- ordered Cd0.5Hg0.5Te (#156), +2% biaxial strain in the (0001) plane, other dimensions held: PBEsol lowest zone-center optical phonon frequency (negative if imaginary) 24.65 cm⁻¹